formula, symmetry, case, method, remark, result
Ni2YSiP, "I4mm, No. 107", -, HSE06 hybrid DFT, -, density of states within about 0.2 eV of the Fermi level 0.298 states/eV per atom
Ir5Ru, "Cmmm, No. 65", -, r²SCAN+rVV10, -, density of states within about 0.2 eV of the Fermi level 0.820 states/eV per atom
MgYCu2, Fm-3m, on the lattice of MgYAu2, DFT (PBEsol), -, "density of states within about 0.2 eV of the Fermi level 0.864 states/eV per atom; mean Fermi velocity 4.383 10⁵ m/s; Drude plasma energy (mean over directions) 5.300 eV; resistivity times mean free path, ρλ (mean over directions) 9.716 10⁻¹⁶ Ω m²"
Ti4RhPd, P4/mmm, -, SCAN, -, density of states within about 0.2 eV of the Fermi level 0.623 states/eV per atom
SrPtP, P63/mmc, -, DFT (PBEsol), -, density of states within about 0.2 eV of the Fermi level 0.527 states/eV per atom; shear modulus (Hill average) 37.31 GPa; Young's modulus (Hill average) 98.91 GPa; elastic constant C11 184.3 GPa; elastic constant C12 120.5 GPa; elastic constant C13 46.42 GPa
Ga2NSb, Cm, -, r2SCAN meta-GGA, -, density of states within about 0.2 eV of the Fermi level 0.177 states/eV per atom
Ni2KSe2, "I4/mmm, No. 139", -, HSE06 hybrid DFT, doubtful: it relaxed to a cell whose proportions differ from the given one's by over 8%, density of states within about 0.2 eV of the Fermi level 0.632 states/eV per atom
Al3Cu2PtRh2, "Cmm2, No. 35", -, DFT (PBEsol), -, density of states within about 0.2 eV of the Fermi level 0.367 states/eV per atom; shear modulus (Hill average) 58.64 GPa; Young's modulus (Hill average) 159.2 GPa; Poisson's ratio (Hill average) 0.358; longitudinal speed of sound in a polycrystal 5.284 km/s; transverse speed of sound in a polycrystal 2.487 km/s
tantalum diselenide, "R-3m, No. 166", -, rVV10, -, density of states within about 0.2 eV of the Fermi level 0.584 states/eV per atom; mean Fermi velocity 4.622 10⁵ m/s
YZnNiGe2, I-4m2, -, DFT (PBEsol), -, density of states within about 0.2 eV of the Fermi level 0.224 states/eV per atom; shear modulus (Hill average) 56.70 GPa; Young's modulus (Hill average) 145.8 GPa; elastic constant C11 185.4 GPa; elastic constant C12 64.50 GPa; elastic constant C13 81.39 GPa
AlGa2Fe3, "P4/mmm, No. 123", -, BEEF-vdW, -, density of states within about 0.2 eV of the Fermi level 1.159 states/eV per atom; spin polarisation near the Fermi level -73.03 %; largest spin moment on one atom 1.218 μB
PbTi5, "Cmmm, No. 65", -, DFT-LDA, -, density of states within about 0.2 eV of the Fermi level 1.298 states/eV per atom